Simulation summary

rev-vdW-DF2 run on HCOOH* → HCO* + OH* on Ru(10-15) (remark: not checked against measurements) finished: energy of reaction with all species adsorbed separately = -1.05 eV
optB88-vdW//rev-vdW-DF2 run on the reaction NH* → H* + N* on Mo(111) (remark: not checked against measurements) finished: energy of reaction with all species adsorbed separately = -0.37 eV
optB88-vdW//rev-vdW-DF2 run on CCHCHCHCCHCHC* → CCHCHCHC* + CHCHC* on Rh(111) precovered with 3.0 I atoms/nm², surface cell area 1.01 nm² (remark: not checked against measurements) finished: energy of reaction with all species adsorbed separately = -0.38 eV
r2SCAN+rVV10//rev-vdW-DF2 run on the reaction Cu(dmap)* + H* → Cu* + Hdmap* on Cu(111), Hdmap: 1-dimethylamino-2-propanol, dmap: 1-dimethylamino-2-propoxide (remark: this method puts whole depositions too far uphill) finished: energy of reaction with all species adsorbed separately = 0.93 eV
r2SCAN+rVV10 run on a-SiO2 with an OH site density of 4.1 sites/nm², reaction [C4H12NSi]* + Ru(cymene)(chd) → [C4H12NSi]Ru(cymene)* + chd (Ru(cymene)(chd) = (1,3-cyclohexadiene)(p-cymene)ruthenium) at a full inhibitor layer of bis(dimethylamino)dimethylsilane (bound by SiMe2(NMe2)2 + H* → SiC4H12N* + C2H7N; 2.1 per nm²), less one molecule per cell,, 1.45 nm² supercell (remark: not checked against measurements; one patch of a glass that a learned potential made; other bonds change too; the reference layer relaxed to a lower form; the separated products may be too high; the slab has a lower form) finished: reaction energy including product desorption, relative to the separated reactants = 1.44 eV